{"compound": "RhMn4Ta5", "space_group": "P4/mmm, No. 123", "method": "DFT-PBEsol", "formation energy per atom [eV atom⁻¹]": -0.3}
{"compound": "ZnPt2Sc", "space_group": "I-4m2, No. 119", "method": "SCAN+rVV10", "remark": "doubtful: it includes the strain energy of another functional's geometry", "formation energy per atom [eV atom⁻¹]": -1.0}
{"compound": "NiCoFeMn", "space_group": "P3m1, No. 156", "method": "DFT (r2SCAN)", "remark": "doubtful", "formation energy per atom [eV atom⁻¹]": 0.1}
{"compound": "HfCu2P2", "space_group": "P-3m1, No. 164", "method": "DFT (r2SCAN)", "formation energy per atom [eV atom⁻¹]": -0.7}
{"compound": "CrCaF5", "space_group": "C2/c, No. 15", "method": "DFT-PBEsol", "formation energy per atom [eV atom⁻¹]": -3.2}
{"compound": "roterbärite (BiPdCuSe3)", "method": "PET-OMat-S+D3(BJ) (machine-learned potential)", "remark": "doubtful: it relaxed to a cell whose proportions differ from the given one's by over 8%", "formation energy per atom [eV atom⁻¹]": -0.3}
{"compound": "TaMoO4", "space_group": "Cmmm", "method": "DFT-PBEsol", "formation energy per atom [eV atom⁻¹]": -2.3}
{"compound": "Ni2ScSb", "space_group": "P6_3/mmc, No. 194", "method": "PET-OMat-S (machine-learned potential)", "formation energy per atom [eV atom⁻¹]": -0.6}
{"compound": "SrCaIn2Al2Se8", "space_group": "P422", "method": "hybrid DFT (HSE06)", "formation energy per atom [eV atom⁻¹]": -1.3}
{"compound": "HfSc2O5", "space_group": "Cmcm, No. 63", "method": "SCAN", "remark": "doubtful: it includes the strain energy of another functional's geometry", "formation energy per atom [eV atom⁻¹]": -3.9}
{"compound": "Bi2Ga", "space_group": "I4/mmm, No. 139", "method": "DFT (LDA)", "remark": "doubtful: it includes the strain energy of another functional's geometry", "formation energy per atom [eV atom⁻¹]": 0.2}
{"compound": "WZr3N6", "space_group": "Cmc2_1, No. 36", "method": "DFT (r2SCAN)", "formation energy per atom [eV atom⁻¹]": -1.5}
{"compound": "GaAl2Zn3Au6Sr3", "space_group": "F222, No. 22", "method": "DFT-PBEsol", "formation energy per atom [eV atom⁻¹]": -0.6}
{"compound": "NiMg3O4", "space_group": "Cmmm, No. 65", "method": "DFT (LDA)", "remark": "doubtful: it includes the strain energy of another functional's geometry", "formation energy per atom [eV atom⁻¹]": -2.3}
{"compound": "GaCuHf", "space_group": "P-62m, No. 189", "method": "DFT-PBEsol", "formation energy per atom [eV atom⁻¹]": -0.4}
{"compound": "PtTa2S2Se4", "space_group": "C2/m", "system": "sheet, 1 layer", "method": "rev-vdW-DF2", "formation energy per atom [eV atom⁻¹]": -0.7}